Computed values

[r2SCAN+U] Na2CoSiO4 (space group Pc): net moment = 0.00 μB/atom